## low-density amorphous structure of InGaZnO4 at 5.53 grams per cubic centimetre, O atom (bonded to 3 In and 1 Zn at 2.02 to 2.30 Å), quenched sample no. 7, free of defects
LAK on r2SCAN geometries results
remark: such values missed their lab check; a learned potential made the glass
NQCC C_Q for ¹⁷O: 1.78 MHz